With r2SCAN meta-GGA, we obtain for cubic GaSe (space group Fm-3m, No. 225) a density of states within about 0.2 eV of the Fermi energy of 0.410 states/eV per atom and a Fermi velocity averaged over the Fermi surface of 9.725 10⁵ m/s.
With BEEF-vdW, we obtain for CaZnGa2Al (space group I-4m2) (+1.5% biaxial strain in the (001) plane) a density of states within about 0.2 eV of the Fermi energy of 0.240 states/eV per atom, a strain-induced change in total energy of 2.629 meV atom⁻¹ and a mean biaxial stress (tension positive) of 1.601 GPa.
With DFT (PBEsol), we obtain for trigonal TiTa2Mo6 (space group P-31m, No. 162) (remark: doubtful: the average over energy may be far from the value at the Fermi level itself, and can even change the other way) a density of states within about 0.2 eV of the Fermi energy of 0.652 states/eV per atom.
Calculations on tetragonal NaBVO4 (space group I-4, No. 82) with DFT (PBEsol) yield a density of states within about 0.2 eV of the Fermi energy of 0.410 states/eV per atom, a spin polarization around the Fermi energy of 100 % and a maximum local spin moment of 0.777 μB.
With vdW-DF3-opt1, we obtain for half-Heusler CuMgBi (at 3 GPa) a density of states within about 0.2 eV of the Fermi energy of 0.178 states/eV per atom and a Fermi velocity averaged over the Fermi surface of 8.074 10⁵ m/s.
With LDA+SOC, we obtain for cubic Rh3Ir (space group Pm-3m, No. 221) (+1.5% [001] uniaxial strain) a density of states within about 0.2 eV of the Fermi energy of 1.267 states/eV per atom and a Fermi velocity averaged over the Fermi surface of 4.789 10⁵ m/s.
With DFT (PBEsol), we obtain for orthorhombic Ta3Ru4Cu (space group Pmmm, No. 47) (+3% [001] uniaxial strain) a density of states within about 0.2 eV of the Fermi energy of 0.368 states/eV per atom, a strain-induced change in total energy of 9.269 meV atom⁻¹ and a longitudinal stress in uniaxial tension (+) or compression (−) of 6.876 GPa.
Calculations on 1T-TaSe2 (space group P-3m1, No. 164) (-2% [1-100] uniaxial strain) with r2SCAN+D3(BJ) yield a density of states within about 0.2 eV of the Fermi energy of 0.490 states/eV per atom, a Fermi velocity averaged over the Fermi surface of 5.489 10⁵ m/s, a strain-induced change in total energy of 3.935 meV atom⁻¹ and a longitudinal stress in uniaxial tension (+) or compression (−) of -2.915 GPa.
Calculations on TaAu3 (space group P63/mmc) (on the lattice of TaRh3) with M11-L (remark: doubtful: the average over energy may be far from the value at the Fermi level itself, and can even change the other way) yield a density of states within about 0.2 eV of the Fermi energy of 0.718 states/eV per atom.
Calculations on rhombohedral Ca2Ag3Au (space group R-3m, No. 166) (cell parameters taken from Ca2Pd3Au) with r2SCAN meta-GGA yield a density of states within about 0.2 eV of the Fermi energy of 0.561 states/eV per atom.
Calculations on rhombohedral IrCu (space group R-3m, No. 166) with DFT-LDA yield a density of states within about 0.2 eV of the Fermi energy of 1.071 states/eV per atom and a Fermi velocity averaged over the Fermi surface of 4.037 10⁵ m/s.
With HSEsol, we obtain for orthorhombic Ti2GaGe3 (space group Amm2, No. 38) (+2.4% biaxial strain in (001), no Poisson relaxation) (remark: doubtful: the k-mesh, or the interpolation on it, may be too coarse) a density of states within about 0.2 eV of the Fermi energy of 0.253 states/eV per atom.
With LAK, we obtain for cubic BaFeO3 (space group Pm-3m) (-1.2% biaxial strain in the (111) plane) a density of states within about 0.2 eV of the Fermi energy of 0.152 states/eV per atom, a spin polarization around the Fermi energy of 61.73 %, a maximum local spin moment of 3.594 μB, a strain-induced change in total energy of 4.575 meV atom⁻¹ and a mean biaxial stress (tension positive) of -4.374 GPa.
With r2SCAN meta-GGA, we obtain for L12 Pt3Al (-1.5% [111] uniaxial strain) a density of states within about 0.2 eV of the Fermi energy of 0.642 states/eV per atom, a Fermi velocity averaged over the Fermi surface of 4.042 10⁵ m/s, a strain-induced change in total energy of 3.332 meV atom⁻¹ and a longitudinal stress in uniaxial tension (+) or compression (−) of -4.886 GPa.
Calculations on rhombohedral Sb (space group R-3m) (+1.5% biaxial strain in the (10-10) plane) with HSE06 hybrid DFT yield a density of states within about 0.2 eV of the Fermi energy of 0.048 states/eV per atom, a strain-induced change in total energy of 2.477 meV atom⁻¹ and a mean biaxial stress (tension positive) of 0.887 GPa.
Calculations on γ-TiAl (shear strain of +1.2% between the [001] and [110] directions) with SCAN yield a density of states within about 0.2 eV of the Fermi energy of 0.778 states/eV per atom, a Fermi velocity averaged over the Fermi surface of 4.096 10⁵ m/s, a strain-induced change in total energy of 0.901 meV atom⁻¹ and a shearing stress of 1.607 GPa.